Computed values

CaCuSn (space group P-62m) was studied in PBEsol, where its lowest zone-centre optic mode frequency (negative when imaginary) equals 89.83 cm⁻¹.